Within PBE, LiO₃W (Pm3̄m) (remark: doubtful) is found to have a density of states within about 0.2 eV of the Fermi level of 0.197 states/eV per atom.

Within PBEsol, NiPtSi (F4̄3m) (-1.5% biaxial strain in the (110) plane) is found to have a density of states within about 0.2 eV of the Fermi level of 0.488 states/eV per atom, a mean Fermi velocity of 5.747 10⁵ m/s and a mean in-plane stress, positive in tension of -3.920 GPa.

Within LAK, C₂SiW (P6₃mc) (-4.5% uniaxial strain along [0001]) is found to have a density of states within about 0.2 eV of the Fermi level of 0.427 states/eV per atom.

GeScSiV (Pmc2₁) (-1.6% biaxial strain in the (100) plane) was studied in PBEsol, where its density of states within about 0.2 eV of the Fermi level equals 0.374 states/eV per atom, its energy relative to the unstrained cell equals 5.442 meV/atom and its mean in-plane stress, positive in tension equals -3.567 GPa.

Within r²SCAN, CuPb₂S₃ (P6̄) is found to have a density of states within about 0.2 eV of the Fermi level of 0.751 states/eV per atom.

A two-dimensional (2D) nanosheet of Te₂Zr was studied in PBE, where its density of states within about 0.2 eV of the Fermi level equals 0.335 states/eV per atom.

Within AM05, Pd₃Si₂ (P6̄m2) is found to have a density of states within about 0.2 eV of the Fermi level of 0.445 states/eV per atom.

Within rVV10, body-centered cubic Li is found to have a density of states within about 0.2 eV of the Fermi level of 0.479 states/eV per atom and a mean Fermi velocity of 8.339 10⁵ m/s.

Within revPBE, HfN₄Ti₂Zr (Pmmm) (+2.4% biaxial strain in the (100) plane) is found to have a density of states within about 0.2 eV of the Fermi level of 0.424 states/eV per atom.

Within LDA (VWN), CuTiO2 (R3m) is found to have a density of states within about 0.2 eV of the Fermi level of 0.501 states/eV per atom and a mean Fermi velocity of 3.044 10⁵ m/s.

post-perovskite CaIrO₃ was studied in PBE, where its density of states within about 0.2 eV of the Fermi level equals 0.544 states/eV per atom, its spin polarisation near the Fermi level equals -13.55 % and its largest spin moment on one atom equals 0.395 μB.

Within PBE+rVV10L, Mo₆NiPt (P4/mmm) is found to have a density of states within about 0.2 eV of the Fermi level of 0.847 states/eV per atom.

Cu₃InO₂ (R3̄m) (+2.4% biaxial strain in the (0001) plane) was studied in PBEsol, where its density of states within about 0.2 eV of the Fermi level equals 0.060 states/eV per atom, its energy relative to the unstrained cell equals 2.645 meV/atom and its mean in-plane stress, positive in tension equals 1.097 GPa.

Within PBEsol, ordered Hf₀.₅Zr₀.₅C (P4/mmm) is found to have a density of states within about 0.2 eV of the Fermi level of 0.141 states/eV per atom.

C₃GeSi₃Sn (P3m1) (at 3 GPa) was studied in GFN1-xTB (tight binding), where its density of states within about 0.2 eV of the Fermi level equals 0.114 states/eV per atom.

Within AM05, MoN (P6₃/mmc) (+1.5% biaxial strain in the (0001) plane) is found to have a density of states within about 0.2 eV of the Fermi level of 0.412 states/eV per atom.